{"formula": "tetragonal Cu1 Pt2 Si1", "sg": "No. 123", "xc": "sX-LDA", "DOS within ~0.2 eV of EF [states/eV per atom]": 0.218, "avg. Fermi velocity vF [10⁵ m/s]": 9.556}
{"formula": "Mg4YSc3Ir2", "sg": "Amm2", "case": "-2.25% biaxial strain in the (010) plane", "xc": "MS-B86bl", "DOS within ~0.2 eV of EF [states/eV per atom]": 0.574, "elastic strain energy [meV per atom]": 5.885, "average in-plane stress (tensile positive) [GPa]": -1.846}
{"formula": "Mn", "sg": "R-3m", "xc": "SCAN", "DOS within ~0.2 eV of EF [states/eV per atom]": 1.251, "avg. Fermi velocity vF [10⁵ m/s]": 2.936}
{"formula": "cubic Ag1 Au1 Ni2", "sg": "No. 225", "xc": "LDA (VWN)", "DOS within ~0.2 eV of EF [states/eV per atom]": 1.543, "avg. Fermi velocity vF [10⁵ m/s]": 1.764, "spin polarisation near the Fermi level [%]": -35.26, "maximum local spin moment [μ_B]": 0.169}